DFT results

Fe6Ta7 (space group R-3m), (0001)-plane biaxial strain: -0.8% | DFT (PBEsol) | density of states within about 0.4 eV of the Fermi level: 1.047 states/eV per atom | spin polarisation near the Fermi level: -10.69 % | largest spin moment on one atom: 1.224 μB | energy relative to the unstrained cell: 2.366 meV/atom | mean in-plane stress, positive in tension: -3.497 GPa
AlVHfC (space group P-3m1), ordering with P-3m1 symmetry, 25% of pairs unlike | vdW-DF-cx | density of states within about 0.4 eV of the Fermi level: 0.529 states/eV per atom